First-principles data

- niobium(V) oxytriiodide (No. 5): r2SCAN+rVV10 hole effective mass along [010] 0.37 m₀, hole eff. mass (5° from ab-plane normal) 4.7 m₀, m* of holes at 5° from the a-axis 39 m₀
- ludwigite-type Ni₂CrO₂(BO₃): r2SCAN+U a-axis hole mass mh,a 2.1 m₀, effective mass of holes in the c direction 2.3 m₀, hole effective mass along [010] 18 m₀
- Rb₂NaIn₃Br₆ (No. 12): r2SCAN+rVV10 hole eff. mass (16° from ab-plane normal) 2.2 m₀, hole effective mass along [010] 4.3 m₀, m* of holes at 16° from the a-axis 4.5 m₀
- MnCrSbF₆ (No. 15): r2SCAN+U hole mass mh at 17 degrees from [101] 12 m₀, hole effective mass along [010] 15 m₀
- La₂ScSbO₇ (No. 74): DFT (r2SCAN) a-axis hole mass mh,a 0.62 m₀, hole effective mass along [010] 2.8 m₀, effective mass of holes in the c direction 4.0 m₀
- C10H18N8NiO2 (P-1): r2SCAN+rVV10 hole mass mh at 2 degrees from [11̄0] 2.3 m₀, hole mass mh at 2 degrees from [110] 35 m₀
- PbMg₃(CO₃)₄ (No. 155): DFT (r2SCAN) mh* (ab plane) 2.8 m₀, effective mass of holes in the c direction 11 m₀
- CsTh₂(PO₄)₃ (No. 15): DFT (r2SCAN) hole effective mass along [010] 2.3 m₀, effective hole mass along a direction tilted 16° from the c axis 5.5 m₀, m* of holes at 16° from the normal to (100) 15 m₀
- Rb₂TlMo₃F₁₂ (No. 12): r2SCAN+U hole effective mass along [010] 1.5 m₀, effective mass of holes in the c direction 48 m₀
- Rb₃CuHg₂F₉ (No. 12): DFT (r2SCAN) hole effective mass along [010] 0.92 m₀, hole mass mh at 19 degrees from [101̄] 1.5 m₀
- Na3Np2TaN6 (C2/m): DFT (r2SCAN) hole effective mass along [010] 1.8 m₀, a-axis hole mass mh,a 4.0 m₀
- Fe₂InSnO₆ (No. 1): r2SCAN+U hole mass mh at 7 degrees from [110] 13 m₀, hole mass mh at 22 degrees from [11̄1] 28 m₀
- PbO2 (I4/m): DFT (r2SCAN) mh* (ab plane) 14 m₀, effective mass of holes in the c direction 8.2 m₀
- Ba₂Ta₂O₇ (No. 12): DFT (r2SCAN) m* of holes at 2° from the a-axis 2.8 m₀, hole eff. mass (2° from ab-plane normal) 3.9 m₀, hole effective mass along [010] 6.2 m₀
- RbKZrBr₆ (No. 163): r2SCAN+rVV10 mh* (ab plane) 9.0 m₀, effective mass of holes in the c direction 1.9 m₀
- LuI3 (R-3): r2SCAN+rVV10 mh* (ab plane) 2.2 m₀, effective mass of holes in the c direction 0.57 m₀
- Rb₂ZnSe₂ (No. 72): r2SCAN+rVV10 a-axis hole mass mh,a 1.7 m₀, effective mass of holes in the c direction 2.3 m₀, hole effective mass along [010] 7.5 m₀
- defect chalcopyrite cadmium aluminum selenide (No. 82): r2SCAN+rVV10 mh* (ab plane) 1.8 m₀, effective mass of holes in the c direction 1.2 m₀
- GdWO₄I (No. 12): DFT (r2SCAN) effective mass of holes in the c direction 0.23 m₀, mh* (⊥ bc plane) 25 m₀
- SmHoCl₃ (No. 12): r2SCAN+rVV10 hole effective mass along [010] 1.4 m₀, a-axis hole mass mh,a 1.7 m₀
- KLiCeO₃ (No. 11): DFT (r2SCAN) [101] hole mass 4.7 m₀, hole effective mass along [010] 5.9 m₀, [101̄] hole mass 34 m₀
- GeB₂O₅ (No. 1): r2SCAN+rVV10 hole effective mass at 7° from the b axis 2.0 m₀, hole mass mh at 22 degrees from [11̄1] 8.0 m₀, hole eff. mass (21° from ab-plane normal) 26 m₀
- BaCrSeO6 (C2): DFT (r2SCAN) hole effective mass along [010] 5.8 m₀, hole mass mh at 7 degrees from [101̄] 9.2 m₀, [101] hole mass 14 m₀
- Cs₄AuI₃ (No. 65): r2SCAN+rVV10 effective mass of holes in the c direction 3.7 m₀, hole effective mass along [010] 5.7 m₀, a-axis hole mass mh,a 11 m₀
- InNb(PO4)2(SO4) (Cc): DFT (r2SCAN) effective mass of holes in the c direction 9.8 m₀
- CsLiTiSe₃ (No. 63): r2SCAN+rVV10 effective mass of holes in the c direction 0.44 m₀, hole effective mass along [010] 0.72 m₀, a-axis hole mass mh,a 10 m₀
- CsHS₃ (No. 4): r2SCAN+rVV10 a-axis hole mass mh,a 1.2 m₀, hole effective mass along [010] 8.1 m₀
- Ca4CuP3 (P63/mmc): DFT (r2SCAN) mh* (ab plane) 0.32 m₀
- CsRb₂GaAs₂ (No. 72): r2SCAN+rVV10 a-axis hole mass mh,a 1.1 m₀, effective mass of holes in the c direction 1.4 m₀, hole effective mass along [010] 4.5 m₀
- Mn11Ta4O21 (P-3c1): r2SCAN+U mh* (ab plane) 3.3 m₀
- Co₄B₂S₆O₂₅ (No. 2): r2SCAN+U hole effective mass at 3° from the b axis 6.7 m₀
- BaSrAg₂Sb₂ (No. 164): r2SCAN+rVV10 mh* (ab plane) 0.11 m₀, effective mass of holes in the c direction 0.58 m₀